r²SCAN predicts that Ta₂O₅ (Pbam, no. 55) (-2% [100] uniaxial strain) has a maximum first-shell bond length around oxygen of 2.049 Å.

r²SCAN predicts that LaTeO (Cmce, no. 64) has a maximum first-shell bond length around oxygen of 2.521 Å.

HSE06+D3 predicts that C7H3ClN2O2 (P-1) has a maximum first-shell bond length around oxygen of 1.221 Å.

r²SCAN gives paramontroseite VO2 (Pnma) (+2% uniaxial strain along [001]) a maximum first-shell bond length around oxygen of 2.090 Å and a mean strain normal to the load axis of -0.572 %.

HSE06+D3 predicts that SeO₂ (P2₁2₁2₁, no. 19) has a maximum first-shell bond length around oxygen of 1.841 Å.

HSE06+D3 gives C₇H₉NO₂S (P1, no. 1) a maximum first-shell bond length around oxygen of 1.430 Å.

HSE06+D3 gives C₁₃H₁₂Cl₂N₂OZn (P1̄, no. 2) (pressure: 2 GPa) a maximum first-shell bond length around oxygen of 1.424 Å and a change in cell volume of -11.54 %.

r²SCAN gives Al2Ti2O7 (C2/c) (+0.75% uniaxial strain along [001]) a maximum first-shell bond length around oxygen of 1.963 Å and a mean strain normal to the load axis of -0.087 %.

r²SCAN+D3(BJ) gives CH₇N₇O₄ (Pc, no. 7) ((001)-plane biaxial strain: -1%) a maximum first-shell bond length around oxygen of 1.245 Å.

HSE06+D3 predicts that C₆H₁₈BGaO (P2₁/c, no. 14) (pressure: 2 GPa) has a maximum first-shell bond length around oxygen of 1.448 Å and a change in cell volume of -12.80 %.

GGA-PBEsol predicts that LaBiIn₂O₆ (Pmn2₁, no. 31) ((010)-plane biaxial strain: +0.5%) has a maximum first-shell bond length around oxygen of 2.547 Å and a strain perpendicular to the (010) plane of -0.509 %.

HSE06+D3 predicts that C₆H₁₀N₂O₄ (Ibam, no. 72) (pressure: 2 GPa) has a maximum first-shell bond length around oxygen of 1.264 Å and a change in cell volume of -6.131 %.